Simulation summary

Crystal  Symmetry  Theory  Conduction-band effective mass [m₀]
LaSe2F  C2/m, No. 12  r2SCAN meta-GGA  0.36
C14H20Br2O2  P2_1/c, No. 14  r2SCAN+rVV10  5.40
C24H20N2O10  P1, No. 1  r2SCAN+rVV10  4.80
NaSr3Be3(BO3)3F4  R3m  r2SCAN meta-GGA  0.54
PmAg2PuO6 (promethium silver plutonium oxide)  R-3, No. 148  r2SCAN meta-GGA  21.00
RbPbCuCl6 (rubidium lead copper chloride)  C2, No. 5  r2SCAN+rVV10  38.00
KBeCl3 (potassium beryllium chloride)  C2/m, No. 12  r2SCAN+rVV10  0.44
C14H20N2NiO8S2  P-1, No. 2  r2SCAN+rVV10  3.90